{"compound": "TiCuLaSrO6", "space_group": "F-43m", "method": "r2SCAN", "site magnetic moment (max.) [Bohr magnetons]": 1.01, "net magnetization [T]": 0.00, "FM stabilisation energy against the most favourable competing order [meV per magnetic atom]": -93.9}